Computed values

additional potassium atom in the amorphous Ga₂O₃ matrix, charge +1, mean over cells' lowest sites | r²SCAN (remark: this method missed its lab check; a learned potential made the glass) | minimum interatomic distance to K 2.54 angstrom
Si in Fd-3m, K interstitial at the 30° Shockley partial dislocation, Burgers vector 1/6⟨112⟩, line along ⟨110⟩, glide plane (111), core structure: glide set, with its core atoms paired along the line, one defect per 15.4 Å of line | r²SCAN | nearest-neighbour distance of K in the bulk, charge state +1 2.59 angstrom | Löwdin atomic charge on K in the bulk (q = +1) 0.85 e